First-principles data

scission of surface-bound Rh(CH₂CHCH₂)₃ into surface-bound Rh(CH₂CHCH₂)₂ and CH₂CHCH₂ on Rh(111) predosed with O to 10.2 atoms/nm², surface cell area 1.57 nm² by harmonic transition-state theory on RPBE//rev-vdW-DF2 (remark: the path may rise further; only an estimate, as no saddle converged; may be too fast, as any rise to the separated fragments isn't counted; the reactant is unbound in this method, so this means little) => log10 k_fwd (s⁻¹) at 200 °C 11.4, log10 k_fwd (s⁻¹) at 300 °C 11.5, log10 k_fwd (s⁻¹) at 400 °C 11.7
2H-MoSe₂ (P63/mmc) with 6.25% of the Se atoms replaced by N (2.0×10²¹ cm⁻³), bulk layered host at its undoped r2SCAN+rVV10 lattice constants, regularly spaced neutral dopants, without spin-orbit effects by HSE06 on r2SCAN+rVV10 geometries (remark: not checked against measurements) => calculated undoped band-gap energy Eg0 1.387 eV
methylated a-SiO₂ slab modeling SiOCH, bearing 2.8 Si-CH₃ groups and 1.4 OH groups per nm², reaction O-H* + Mo(cht)(CO)3 → O-Mo(CO)3(cht·H)* (Mo(cht)(CO)3 = tricarbonyl(cycloheptatriene)molybdenum), cell footprint 1.45 nm², gas pressure set to 10 Pa by transition-state theory on optB88-vdW//r2SCAN+rVV10 (remark: r2SCAN+rVV10 missed its lab check on sticking probabilities; a lower path may exist; a structure isn't fully relaxed; one patch of a glass that a learned potential made; the slab may have a lower form) => Arrhenius activation energy for reaction from the adsorbed state (250 °C) 0.76 eV, lg(k/s⁻¹) for the reaction starting from the adsorbed state, 250 °C 4.6, log10 of the back-reaction rate constant in s⁻¹ at 250 °C 6.9, log10 of the one-way (forward) rate per site in s⁻¹ at 250 °C, with no reverse reaction -1.3
clean W(110) surface, reaction [C5H4N]* + Mo(PhEt)2 → [C5H4N]Mo(PhEt)* + PhEt (Mo(PhEt)2 = bis(ethylbenzene)molybdenum) at a full inhibitor layer of pyridine (bound by pyridine → C5H4N* + ½ H2; 4.7 per nm²), less one molecule per cell,, 1.48 nm² supercell by r2SCAN+rVV10 (remark: not checked against measurements; a spectator ligand has slipped on or left its metal; a structure isn't fully relaxed) => energy of the adsorbed products relative to the separated reactants -2.52 eV, E(separated products) − E(separated reactants) -1.87 eV
sapphire (Al₂O₃), point defect As_Al, charge -3, spin 1/2, about C1 symmetry, nucleus: O with 3 Al at 1.77 to 1.84 Å, 2.35 Å from the atom with the most spin by HSE06 (remark: this charge is never the stable one) => isotropic ¹⁷O HFCC -98.5 MHz, uniaxial hyperfine constant b of the oxygen-17 nucleus (A∥ = a + 2b) -15.0 MHz, ¹⁷O NQCC 3.49 MHz, ηQ 0.72, atomic spin population (Voronoi partitioning) 0.100 electrons, local s-channel spin population (PAW-sphere projection) 0.011 electrons
gaseous Zr2(C8H13O3)2(OiPr)6 (C8H13O3 has SMILES CC([O-])=CC(=O)OC(C)(C)C), from the crystal with space group P-1, 2 formula units per primitive cell by rev-vdW-DF2 => dipole moment magnitude 0.00 D, lowest harmonic vibrational frequency 10 cm^-1, average Zr–O bond length 2.108 angstrom, mean bridged Zr-Zr distance 3.498 Å
surface-fluorinated wurtzite ZnO(10-10), θ(F) = 11.9 nm⁻², ligand transfer F* + SiBr4 → Br* + SiFBr3, which hands Br to a top Zn atom (originally bonded to 4 F and 1 O), 1.34 nm² surface cell by HSE06-D3(BJ)//r2SCAN+rVV10 (remark: not checked against measurements; the surface is metastable, as it has a lower form) => adsorption energy before reaction (negative if bound) -0.67 eV, energy of reaction between the separated reactants and the separated products -1.26 eV, energy of the adsorbed product state with respect to the separated reactants -1.87 eV, product desorption energy 0.61 eV
the reaction cyclo[CH(SiH3)CHCHCHCH]* → (Cp)* + SiH3* on Si-terminated IrSi(011) (axes b < a < c) by harmonic transition-state theory on rev-vdW-DF2 (remark: this method missed its lab check on barriers; a much lower path may exist; it probably has a faster way to split) => log10 k_fwd (s⁻¹) at 200 °C -8.8, log10 k_fwd (s⁻¹) at 300 °C -5.2, log10 k_fwd (s⁻¹) at 400 °C -2.6, log10 of the reverse rate constant in s⁻¹ at 300 °C, per site at unit coverages -12.7, log10 of the probability of reaction per surface impingement from the gas at 300 °C -9.5
bare Mo(110), reaction aniline → NHPh* + H* (dissociative adsorption), 1.12 nm² cell by transition-state theory on RPBE//r2SCAN+rVV10 (remark: r2SCAN+rVV10 missed its lab check on barriers) => common logarithm of the rate constant in s⁻¹ for the adsorbed reactant to cross the barrier at 100 °C 4.0, common logarithm of the rate constant in s⁻¹ for the adsorbed reactant to cross the barrier at 200 °C 5.9, common logarithm of the rate constant in s⁻¹ for the adsorbed reactant to cross the barrier at 300 °C 7.2, common logarithm of the rate constant in s⁻¹ for the adsorbed reactant to cross the barrier at 400 °C 8.1
gas-phase reaction [Bi(OSiMe3)3]2 → 2 Bi(OSiMe3)3 by a collision-limit estimate on r2SCAN-D4//PBE0-D3(BJ) (remark: not checked against measurements; at the collision or kT/h limit) => log10 of the upper-bound first-order rate constant (s⁻¹) in the high-pressure limit at 300 °C 13.1
ZnGaInO₄ [P2/m], point defect Sb_Ga, ordered cation arrangement, net magnetization 1 μB (q = +1), 0 μB (q = 0) by r2SCAN (remark: one charge is never the lowest (negative U); such barriers missed their lab check, and real ones can be far lower) => classical thermal barrier for electron capture from the 1D configuration-coordinate model, starting charge state +1 0.12 eV, classical barrier to hole trapping by the defect in charge state 0, from configuration-coordinate curves 0.09 eV
lutetium-doped wurtzite AlN (33.3% of cation sites), (0001)-oriented film at +3% biaxial strain, single Al₃₂Lu₁₆N₄₈ special quasirandom structure by PBEsol (remark: the same calculation in r2SCAN+rVV10 missed its lab check) => high-frequency relative permittivity ε∞ perpendicular to c 5.53, ε∞,∥ 5.84
pristine MgO(100) surface, reaction Mg(OCH3)2* + 2 H* (on O) → Mg vacancy holding 2 H + Mg(OCH3)2(g) at a top Mg atom (originally bonded to 5 O), 1.41 nm² surface cell by HSE06-D3(BJ)//r2SCAN+rVV10 (remark: not checked against measurements; a state may be metastable) => energy required for desorption of the etch product 4.28 eV
baddeleyite-type HfO₂, point defect Oᵢ, ground-state structure at each charge state q by r2SCAN (remark: not checked against measurements) => (0/2-) level relative to the valence band maximum 1.66 eV, rate of change with pressure of ET − EV for the (0/-2) level 3 meV/GPa, d[EC − ε(0/-2)]/dP 2 meV/GPa
the gas-phase reaction Al(N(CH3)2)2(iPr-amd) → Al(CH3CH(CH3)NC(CH2)NCH(CH3)CH3)(N(CH3)2) + HN(CH3)2, iPr-amd: N,N'-diisopropylacetamidinate by transition-state theory on CCSD(T)//PBE0-D3(BJ) with Lindemann falloff (remark: the same calculation in ωB97M-V missed its lab check on main-group rates; the saddle lies below the separated products) => log10 of the rate constant in s⁻¹ at 300 °C in 100 Pa of N₂ -4.3
clean Cu(111) surface, reaction C2H5O* → C2H4O + H* at a full inhibitor layer of ethanol (bound by EtOH → C2H5O* + ½ H2; 4.7 per nm²), 1.48 nm² supercell by rev-vdW-DF2//r2SCAN+rVV10 (remark: r2SCAN+rVV10 missed its lab check on layers' densities and losses) => ΔE‡ 1.02 eV, energy change of reaction, with the products still adsorbed 0.66 eV, ΔE_rxn (separated products) 0.93 eV, desorption energy of the gaseous by-product 0.26 eV
gaseous CF3CH=CHCF3, name: (E)-1,1,1,4,4,4-hexafluoro-2-butene by binary-encounter-Bethe (BEB) theory on Hartree-Fock orbitals with an ωB97M-V threshold (remark: not checked against measurements) => total electron-impact ionization cross section at 12 eV 0.00773 Å², total electron-impact ionization cross section at 15 eV 0.268 Å², total electron-impact ionization cross section at 20 eV 1.10 Å², total electron-impact ionization cross section at 30 eV 4.38 Å², total electron-impact ionization cross section at 50 eV 8.60 Å², total electron-impact ionization cross section at 70 eV 10.5 Å²
amorphous In-Ga-Zn oxide (In:Ga:Zn = 4:2:3), O atom (bonded to 1 In, 1 Ga and 1 Zn at 1.80 to 2.06 Å), defect-free, quenched sample 6 by r2SCAN with semicore states (remark: such values missed their lab check; a learned potential made the glass) => nuclear quadrupole coupling constant C_Q of ¹⁷O 4.69 MHz
bare Ni(100) following hydrogen adsorption, 12.5 × 10¹⁴ cm⁻² H added, 0.96 nm² surface cell by r2SCAN+rVV10 => initial-state mean Bader charge of the surface nickel atoms that go on to bond 3 added H -0.01 e, post-modification mean Bader charge of surface Ni bound to 3 added H 0.15 e, dbb(Ni–Ni), mean over intact back bonds, before modification, surface Ni bonded to 3 added H 2.428 angstrom, avg. Ni-Ni back bond length, modified surface, intact bonds, surface Ni with 3 added H 2.454 angstrom
the aqueous cleavage of the Si-O bond of Si(OSiH3)(OH)2-OSiH3 (a cluster model of SiO2) by OH⁻, 3 further explicit waters, etchant at 1 mol/L, associative path by ωB97M-V/SMD//B3LYP-D4 (remark: this method missed its lab check) => Gibbs energy of activation at 25 °C taken as the largest increase from the reactants or any preceding minimum 53.6 kJ/mol, log10 of the per-bond transition state theory rate in s⁻¹ at 25 °C in 1 M etchant 3.4, log_10 of the second-order transition-state theory rate constant per bond in M⁻¹ s⁻¹ (25 °C, dilute limit) 6.0
gaseous TaEtCl, name: chloro(ethyl)tantalum by ωB97M-V//ωB97X-D3(BJ) (remark: a ground state's spin is unsure) => spin multiplicity of the ground state 2
Σ61 (650)[001] symmetric tilt grain boundary in fcc Al by r2SCAN (remark: not checked against measurements) => work of separation 1.85 J m-2
4H-SiC [P63mc], F on C's site, on the quasi-cubic site of C, net spin 1 μB at charge 0 and 0 μB at charge -1, in a metastable form at charge -1 by r2SCAN (remark: one charge would lose its carrier to a band; such energies were too low in their lab check) => vertical optical transition energy for electron ionization at q = -1 0.38 eV, vertical emission energy for radiative hole capture at charge state -1 2.22 eV
gaseous W(PH3)⁻, quartet, rearranged, anion of: (phosphine)tungsten by ωB97X-D3(BJ) => zero-point energy EZP 0.557 eV, lowest harmonic vibrational frequency 280 cm^-1, largest harmonic wavenumber 2298 cm^-1